Calculated properties

Formula; Space group; System; Theory; Remark; Result
hexagonal Mg2CoSn; P6_3/mmc; (0001) facet, slab thickness = 8.6 Å; DFT-HSE06; -; calculated band gap 0.0 eV
BaMo3Se3; P63/m; (0001) surface, 11.2 Å film; PET-OMAD-S (machine-learned potential); -; surface energy 0.9 J/m²
hexagonal Ti4GaC2S; P-6m2; (11-20) facet, slab thickness = 7.8 Å; DFT-r2SCAN; -; calculated band gap 0.0 eV
orthorhombic TiTaNi2AlSi3; Pmm2; -; MACE-MPA-0 (machine-learned potential); -; elastic Debye temperature 438.1 K
hexagonal Ta2Nb4VN7; P-6m2; -; DFT-PBEsol; -; "elastic constant C33 825.9 GPa; elastic constant C44 236.0 GPa; Poisson's ratio (Hill average) 0.221"
tetragonal RaAgPoF; P4/nmm; (1 0 0) facet, slab thickness = 9.4 Å; DFT-r2SCAN; -; ionization potential 3.7 eV
monoclinic In3Ga5C6; Pm; -; DFT-PBEsol; -; formation energy 0.8 eV per atom
hexagonal Nb5MoC6; P-62m; -; DFT-PBEsol; -; formation energy -0.2 eV per atom
CaLaYAg; P4mm; (110) surface, 5.1 Å film; r2SCAN+D3(BJ)-ATM; -; surface energy 0.8 J/m²
tetragonal RuPt6Pd; P4/mmm; Co(Pd) defect, on 1 of 4 sublattice sites; DFT-r2SCAN; doubtful: the cells may be in different spin or electronic states, so their differences needn't come from the stated change; change in volume per atom -0.313 %
triclinic KC2N5H4O6; P1; nanosheet, 2-layer; HSE06+D3; -; cleavage energy 0.5 J/m²
monoclinic Cu2CdGeSe3S; Cm; -; DFT-PBEsol; -; energy of mixing from Cu2CdGeSe4 and Cu2CdGeS4 in the I-42m structure 2.403 meV/atom
Sc6Zn5Si; Cmmm; neutral Sc vacancy (8-fold site), 36-atom cell; HISS; -; density of states within about 0.4 eV of the Fermi level 0.469 states/eV per atom
RaCrS2; -; (001)-oriented slab, around 9 Å in thickness, indices relative to the ordered structure's axes, outermost S exchanged for O; HSEsol; -; largest spin moment on one atom 2.881 μB
orthorhombic HfWSi; Pnma; Re(W) defect, on 1 of 8 sublattice sites; MACE-MPA-0 (machine-learned potential); -; substitution energy -0.2 eV
TlAuI6; C2/m; (100) surface, 7.2 Å film; DFT-PBEsol; -; ionization potential 5.7 eV